At the HSE06-D3//r2SCAN+rVV10 level, SiMe2(NMe2)2 adsorbed on amorphous SiO2 with 4.1 Si-CH3 per nm² (intact molecule, surface coverage 0.69 nm^-2) (remark: not checked against measurements; one small patch, and a learned potential made the glass) shows an adsorbate binding energy E_b (more negative = stronger binding) of -0.75 eV.
According to r2SCAN+rVV10, SiMe3(OH) adsorbed on Si(100)-(2×1), with one OH and one H on each dimer, and every OH on the same side of the row (intact molecule, surface coverage 0.85 nm^-2) (remark: not checked against measurements) has an adsorbate binding energy E_b (more negative = stronger binding) of -0.83 eV.
At the rev-vdW-DF2//r2SCAN+rVV10 level, SiHMe3 adsorbed on fluorinated monoclinic HfO2(001), with 7.6 bridging F per nm² (intact molecule, surface coverage 0.95 nm^-2) (remark: not checked against measurements; one of several forms of this termination; the surface is metastable, as it has a lower form) shows an adsorbate binding energy E_b (more negative = stronger binding) of -0.74 eV.
According to RPBE-D3//r2SCAN+rVV10, Te(iPr)2 adsorbed on hydroxylated α-Al2O3(0001), with 15.3 bridging OH per nm² (intact molecule, surface coverage 0.73 nm^-2) (remark: not checked against measurements) has an adsorbate binding energy E_b (more negative = stronger binding) of -0.82 eV.
At the rev-vdW-DF2 level, SiCl2 adsorbed on Mo(111) (remark: this method missed its lab check; some starts fell apart, so it may be short-lived) shows an adsorption energy ΔE_ads (exothermic negative) of -3.43 eV and a formation energy w.r.t. HCl(g) + SiH4(g) + H2(g) of -3.62 eV.
According to rev-vdW-DF2//r2SCAN+rVV10, SiMe3(NMe2) adsorbed on β-Si3N4(0001) with 6.0 NH2 and 6.0 NH per nm² (coverage 0.67 per nm², intact) (remark: not checked against measurements) has an adsorbate binding energy E_b (more negative = stronger binding) of -0.50 eV.